Simulation summary

Task: estimate the r2SCAN result for Ta2Ti2Cu3 in P3m1.
Answer: mass per unit volume 10.46 g/cm^3, mean nearest-neighbour (NN) spacing 2.535 Å, unit cell dimension a 4.889 Å, c-axis length 4.970 Å, mean nearest-neighbour (NN) distance of tantalum for a coordination number of 14 2.889 Å and mean nearest-neighbour (NN) distance of titanium for a coordination number of 14 2.888 Å

Task: estimate the r2SCAN+D3(BJ)-ATM result for substitutional aluminum on the germanium site in Ge1 O6 Sr2 Zr1 in Fm$\bar{3}$m (substituted fraction x = 1/4).
Answer: theoretical widest DOS gap near the Fermi level E$_F$ 4.843 eV and theoretical HOMO-LUMO gap 0.000 eV

Task: estimate the PET-OMat-S (machine-learned potential) result for the (001) surface of Ba3SiO in Pnma (14.8 Å film).
Answer: surface energy σ 0.33 J/m2

Q: What does MACE-MPA-0 (machine-learned potential) give for Sc4SiPS2 in I-4m2?
A: The G$_{Hill}$ is 62.93 GPa, the modulus of elasticity (Hill average) is 152.3 GPa, the elastic modulus C$_{11}$ is 220.4 GPa, the elastic modulus C$_{12}$ is 23.95 GPa, the elastic modulus C$_{13}$ is 22.88 GPa and the elastic modulus C$_{33}$ is 208.5 GPa.

Task: estimate the WC result for Al2 As4 Ga3 P1 in Cm.
Answer: average electron effective mass 0.08 m_0

Task: estimate the LDA result for a neutral missing lanthanum atom (site 2 of 2) in La2 Na1 O6 Ta1 in R3 (30 atoms/cell).
Answer: total spin magnetic moment of the cell 0.922 Bohr magnetons and largest on-site spin moment 0.250 Bohr magnetons

Q: What does r2SCAN give for substitutional gallium on the tin site in Pd2 Sc2 Sn1 in P4/mbm (substituted fraction x = 1/6)?
A: The energy of substitution is 0.39 eV.

Task: estimate the MS-PBEl result for Ta substituting for Hf in HfNiAuAl in P-3m1 (1 in 8) (remark: doubtful: it includes the strain energy of another functional's geometry).
Answer: energy of substitution 1.32 eV